{"compound": "PdAl2", "space_group": "Fm-3m, #225", "system": "biaxially strained by +2.4% in the (001) plane", "method": "DFT-r2SCAN", "calculated E_gap [eV]": 0.00}
{"compound": "C2Cl4S2", "space_group": "P2_1/c, #14", "method": "GW (G₀W₀@PBEsol)", "calculated E_gap [eV]": 5.01}